We ran r2SCAN on K$_{8}$Sr$_{8}$PbSn$_{7}$HCl$_{38}$F (P1) and found that its energy above competing phases is 33 meV/atom.

When H$_{i}$ in LiZrPd (P4/nmm) is calculated with r2SCAN, the binding energy of one added H atom is 0.88 eV, the volume that one added H atom takes up is 3.0 Å³ and the change of the cell's net moment with one H atom added is 0.00 μB.

When Nb$_{4}$Pb$_{2}$C$_{3}$ (R$\bar{3}$m) is calculated with r2SCAN, the formation energy is -0.5 eV/atom.

When ZrCo$_{2}$Si$_{2}$ (I4/mmm) is calculated with r2SCAN, the formation energy is -0.7 eV/atom.

We ran r2SCAN on Li$_{6}$O$_{2}$Te (Pnma) and found that its density is 2.90 g/cm³, its energy above competing phases is 23 meV/atom and its cohesive energy is 3.63 eV/atom.

When Ba$_{4}$Sr$_{4}$Zn$_{4}$TaW$_{3}$O$_{24}$ (P$\bar{4}$3m) is calculated with r2SCAN, the volume is 13 Å³/atom.

We ran r2SCAN on NaLaBiSb$_{3}$O$_{11}$ (P23) and found that its magnetic moment is 0.0 μB/atom.

We ran r2SCAN+rVV10 on Cs$_{2}$Sc$_{4}$O$_{7}$ (Cmc2$_{1}$) and found that its computed least direct gap is 4.47 eV.